Calculated properties

According to rev-vdW-DF2, Cl atom adsorbed on Ru(0001) at an O precoverage of 9.8 nm⁻² (1.02 nm² surface supercell) has a shortest bond from adsorbate Cl to surface Ru of 2.49 Å.
According to LC-ωPBE-D3(BJ)/SMD//B3LYP-D4, In–N bond cleavage in InCl₂(H₂O)-NHIn(OH)₂(H₂O) (a cluster model of InN) by HF together with H₃O⁺ in aqueous solution (explicit solvation by 3 extra waters, 1 molar etchant in preassociated form, bond from metal to entering group formed first) (remark: this method missed its lab check; the change with temperature is unreliable; the metal has fewer neighbors than in many solids, so may react far more easily than its film; the metal may hold too few waters; ωB97M-V's barriers on metals are below measured ones; forms with a further bridge, which can be much lower, were left out) has a log10 of the Eyring rate per bond in s⁻¹ (80 °C, 1 mol/L of preassociated etchant) of 2.8.
According to B3LYP-D4/C-PCM, the intermediate in the aqueous cleavage of the Si-C bond of SiF3-CH2Si(OH)3 (a cluster model of SiC or SiCO) by acid hydrolysis with H3O⁺ (3 further explicit waters, etchant at 1 mol/L, associative path; at this point: adduct) has a Si-C distance (bond to the leaving group) of 1.878 Å, a Si-O distance (new bond) of 1.700 Å and an angle between the new bond and the bond to the leaving group of 127 degrees.
According to r²SCAN, a missing oxygen atom near the interface of o-Hf₀.₅Zr₀.₅O₂(100) on a-Al₂O₃ (a-Al₂O₃ side, 3.4 Å from interface 1, site with 3 Al nearest neighbors) (remark: one site in one model; the defect moves or rebonds away from this site; a lower structure may be missing; the same calculation in HSE06 missed its lab check) has a transition level above valence band of orthorhombic Hf0.5Zr0.5O2 (+2/0) of 3.91 eV.
According to RPBE ΔSCF on r2SCAN+rVV10 geometries, a Cl atom (bonded to W) of intact adsorbed WOCl4 on Si-terminated bare CoSi₂(111) surface (outermost trilayer Si-Co-Si) (adsorbate coverage of 0.91 per nm²) (remark: not checked against measurements; partly dissociated, with a bond stretched by over 18%; at best metastable, as a reacted form is lower; a charge-transfer final state, so the main line may lie higher) has a core-level Cl 2p3/2 binding-energy shift (relative to Cl bonded to W in gaseous WOCl4, after adding the adsorbate-free surface's work function) of -2.72 eV.
At the r2SCAN+rVV10 level, the reaction HF(g) → HF(surface, split or whole) on hydroxylated α-Al2O3(1-102), with 4.1 terminal OH and 4.1 bridging OH per nm², after adsorbing 1.6 HF per nm² (surface unit cell of 1.22 nm²) (remark: not checked against measurements; the starting surface has a lower form) shows a mean reaction energy (from zero up to this coverage) of -2.61 eV and a mean reaction energy (from 0.8 per nm² up to this coverage) of -2.60 eV.
According to rev-vdW-DF2, the band of the rock of SiH2 bonded to C and Si (mixed with the motion of the slab's own bonds; one mode per cell) at the reacting site after the step SiH3CH3(g) → SiH2CH3* + H* (at the two atoms of one dimer (bare Si and bare Si)) on clean Si(001)-(2×1) surface (2.4 nm² supercell) (remark: not checked against measurements; the product may have lower forms) has an infrared intensity (per cell, field normal to the surface) of 0.3 km/mol.
According to HSE, N on O's site next to Zn on Ga's site in InGaZnO4 (P2/m) (with its cations ordered, on the O site with 1 Ga + 3 In neighbours at a mean 2.15 Å, net spin 1 μB at charge +3 and 2 μB at charge +2, in a metastable form at charge +2) (remark: it has rearranged away from the named sites; an unsure charge correction; from an extrapolated curve; such values missed their lab check) has a relaxation energy (charge +2, from the geometry of charge +3) of 0.93 eV and a Huang Rhys factor (charge +2, from the geometry of charge +3) of 41.
According to r2SCAN+rVV10, the band of the O-H stretch of weakly hydrogen-bonded OH bonded to two Zr (2 modes per cell) at the reacting site after the step O-H* + HfCl4 → O-HfCl3* + HCl on hydroxylated monoclinic ZrO2(001), with 7.5 bridging OH per nm² (1.1 nm² cell) (remark: the product may have lower forms) has a mean length of the stretching bonds of 0.965 Å, a Cartesian force constant between the bond's two atoms (along the bond) of 47.5 eV/Å² and a hydrogen-bond length from H to Cl of 2.53 Å.
According to LDA, monoclinic (P21/c) Hf0.75Zr0.25O2 with Gd on 6.25% of the cation sites and compensating vacancies on 1.56% of the O sites (stress-free, one quasi-random Hf23Zr7Gd2O63 cell) (remark: not checked against measurements; 4f levels left out) has a calculated band gap (counting any defect levels) of 3.71 eV.
According to HSE06 on r2SCAN geometries, InSb (space group F-43m) doped with 4.5×10²⁰ cm⁻³ Si occupying 3.12% of the Sb sublattice (ordered doping with neutral centers, lattice parameters constrained to undoped r2SCAN+rVV10 values, excluding spin-orbit coupling) (remark: not checked against measurements) has a band velocity relative to the undoped band's (corrected for the array's band folding, at the Fermi surface) of 1, a spectral weight kept by the unfolded band (at the Fermi surface) of 99 %, a share of the band on Si (at the Fermi surface) of 1.6 % and a share of the band on the replaced atom before doping (at the Fermi surface) of 2.5 %.
At the LDA on r2SCAN+rVV10 geometries level, an orthorhombic (Pca2_1) ZrO₂(001) ferroelectric capacitor with W(110) electrodes at zero bias (8 cation planes thick, bcc W strained to fit the film, abrupt single-domain model, polarization counted from cubic fluorite, with 1/2 F added for each outermost cation at its top interface, polarized away from the top interface) (remark: not checked against measurements) shows an out-of-plane electric field in the film (negative if it opposes the polarization) of 3.0 MV/cm.
According to r2SCAN+rVV10, initially bare Rh(111), after adsorbing 24.1 O per nm² (0.75 nm² cell) (remark: a rebuilt layer, which a real surface needn't reach; from a provisional projection; r2SCAN+rVV10's magnetism here may be an artefact) has a mean O-Rh ICOHP (added O bonded to 3 Rh) of -3.54 eV and a mean O-Rh bond order ICOBI (added O bonded to 3 Rh) of 0.50.
At the optB88-vdW//rev-vdW-DF2 level, the Ir(111) surface step (CH₃)₃CNH₂(a) → CH₃C(CH₂)(CH₃)NH₂(a) + H(a) (1.9 MeCp/nm² preadsorbed) (1.61 nm² surface supercell) (remark: the same calculation in rev-vdW-DF2 missed its lab check on clean surfaces' barriers) shows an activation barrier from the adsorbed reactant of 1.01 eV.
According to PBEsol on rescaled r2SCAN geometries, interstitial O in niobium disilicide (P6₂22, No. 180) (most favorable position, O 2-fold coordinated by Si, with respect to O in gaseous O₂) (remark: not checked against measurements) has a solution energy (without zero-point energy) of -0.36 eV and a solution energy (with zero-point energy from r2SCAN) of -0.32 eV.
At the PBE0-D3(BJ)//ωB97X-D3(BJ) level, the gas-phase protolysis Pt(NH2)F5 + NH3 → Pt(NH2)2F4 + HF (remark: the same calculation in ωB97M-V missed its lab check on transition metals' reaction enthalpies; spin-contaminated; a species has a lower, rearranged form; strong spin-orbit coupling is left out) shows a reaction enthalpy at 298 K of -119.4 kJ/mol.
According to binary-encounter-Bethe (BEB) theory on G0W0 levels//ωB97X-D3(BJ), gaseous Hf(OMe)4(OMe2) (name: (dimethyl ether)tetramethoxohafnium) (remark: not checked against measurements) has a total electron-impact ionization cross section at 70 eV of 32.7 Å², a total electron-impact ionization cross section at 100 eV of 32.5 Å², a total electron-impact ionization cross section at 200 eV of 26.5 Å², a total electron-impact ionization cross section at 500 eV of 15.9 Å² and a total electron-impact ionization cross section at 1000 eV of 9.72 Å².
At the PBEsol on rescaled r2SCAN geometries level, an additional N atom in a-Ti₃₅Si₂₂N₄₃ (one simulation cell, top saddle of the lowest-energy percolating diffusion path, with Si at 1.71 Å, Ti at 1.92 Å and Ti at 2.15 Å, ZPE neglected) (remark: not checked against measurements; a most stable site has a host atom moved to another place, and a lower one may have been missed; exchange with the host's own atoms wasn't searched, and may be easier; for H in metallic glasses such barriers are mostly above the measured ones; a learned potential made the glass) shows an activation energy of diffusion of 2.95 eV.
According to HSE06 on r2SCAN geometries, a Ga atom (bonded to 5 O at 1.88 to 1.98 Å) in amorphous In-Ga-Zn oxide (In:Ga:Zn = 1:4:1) (defect-free, quenched sample 4) (remark: such values missed their lab check; a learned potential made the glass; the sign means little, as η is near 1) has a quadrupole coupling C_Q of ⁷¹Ga of 15.2 MHz.
At the harmonic transition-state theory on optB88-vdW//rev-vdW-DF2 level, Si₃H₈* → SiH₃SiH₂SiH₂* + H* over RuSi(110) in the CsCl structure type, Ru/Si-terminated, carrying 6.2 CO/nm² (0.97 nm² surface supercell) (remark: the same calculation in rev-vdW-DF2 missed its lab check on clean surfaces' barriers; it may split as it lands) shows a log10 of the forward rate constant in s⁻¹ (200 °C) of 6.8, a log10 of the forward rate constant in s⁻¹ (300 °C) of 7.8 and a log10 of the forward rate constant in s⁻¹ (400 °C) of 8.6.
According to r2SCAN+rVV10 on r2SCAN geometries, an extra Co atom in amorphous LaAlO3 (Fermi level at mid-gap) (remark: not checked against measurements; a learned potential made the glass) has a most stable charge state of 2 e.
According to r2SCAN+rVV10, a surface Si atom (bonded to 4 Ni and Si, and to O of the adsorbate; level with the adsorbate-free surface's top heavy atom) beside intact adsorbed SiMe3(OH) on bare NiSi(010), in the setting Pnma, whose b is the shortest axis (coverage 0.89 per nm²) (remark: the thin slab distorts; the surface is metastable, as it has a lower form) has a shortest bond length Si-Ni of 2.24 Å, a longest bond length Si-Ni of 2.40 Å, a bond length Si-Si of 2.45 Å and a bond length Si-O (to the adsorbate) of 1.81 Å.
According to HSE, interstitial P in BiSbTe₃ (P2/m, No. 10) (ordered phase of the alloy) (remark: an unsure finite-size correction; a lower state may be missing; spin-orbit coupling matters here, and is left out; a charge may not be stable; this method missed its lab check) has a transition level above valence band (+3/-1) of 0.29 eV and a transition level below conduction band (+3/-1) of 0.35 eV.
At the RPBE ΔSCF on r2SCAN+rVV10 geometries level, an O atom (in CH3O; bonded to C, and to 3 W of the surface) of the adsorbed product of the step MeOH → OMe* + H* (MeOH dissociates at a bond to H) on 0.5 ML O(3-fold hollow)/W(110)-(2×1) (adsorbate coverage of 0.88 per nm²) (remark: its lab check passed, but had no case like this; the product may have lower forms) shows a core-level O 1s binding energy (from the Fermi level, calibrated to one measured line) of 532.33 eV.